Computed values

| formula | case | functional | remark | C_Q(¹¹⁵In) [MHz] | electric field gradient asymmetry parameter |
|---|---|---|---|---|---|
| amorphous 3:1:2 indium-gallium-zinc oxide | In atom (bonded to 6 O; to 7 O without the defect; 2.93 Å from the defect) at interstitial H (charge +1; as a hydroxyl; nearest metals Ga at 2.3 Å, In at 2.7 Å, In at 2.7 Å, In at 2.9 Å and In at 2.9 Å) | r²SCAN | such values missed their lab check, which had only other elements; a learned potential made the glass; includes a lasting rearrangement of the glass | -187 | 0.09 |